Computed values

compound  symmetry  case  theory  remark  result
ordered Hf₀.₅Zr₀.₅O₂  Pc  F–N defect pair (F_{O}–N_{O}), polar orthorhombic structure with alternately stacked Hf and Zr (001) planes, net charge 0, occupying the O positions bonded to 2 Zr (2.04–2.16 Å) + 1 Hf (2.13 Å) and to 2 Hf (2.12–2.24 Å) + 2 Zr (2.15–2.26 Å)  r2SCAN meta-GGA  such values missed their lab check  initial-state O 1s binding-energy shift from the perfect crystal (one atom 3.5 Å from the defect's centre) 0.05 eV; initial-state O 1s binding-energy shift from the perfect crystal (one atom 3.8 Å from the defect's centre) 0.06 eV; initial-state O 1s binding-energy shift from the perfect crystal (one atom 4.7 Å from the defect's centre) -0.13 eV; initial-state O 1s binding-energy shift from the perfect crystal (one atom 4.8 Å from the defect's centre) 0.13 eV; initial-state O 1s binding-energy shift from the perfect crystal (one atom 5.3 Å from the defect's centre) -0.11 eV; initial-state O 1s binding-energy shift from the perfect crystal (one atom 5.4 Å from the defect's centre) 0.25 eV
monoclinic HfO2  P21/c  F on O's site next to interstitial H, charge -2, on the O site with 4 Hf at 2.14 to 2.25 Å  r2SCAN meta-GGA  such values missed their lab check  initial-state O 1s binding-energy shift from the perfect crystal (one atom 3.3 Å from the defect's centre, the higher in value of 2 sorts there) -0.32 eV; initial-state O 1s binding-energy shift from the perfect crystal (one atom 3.4 Å from the defect's centre) -0.64 eV; initial-state O 1s binding-energy shift from the perfect crystal (one atom 3.6 Å from the defect's centre) -0.48 eV
α-quartz SiO₂  -  Sn–H defect pair (Sn_{Si}–Hᵢ), q = -1  r2SCAN meta-GGA  such values missed their lab check  initial-state O 1s binding-energy shift from the perfect crystal (one atom 4.2 Å from the defect's centre) -0.65 eV; initial-state O 1s binding-energy shift from the perfect crystal (one atom 4.4 Å from the defect's centre) -0.53 eV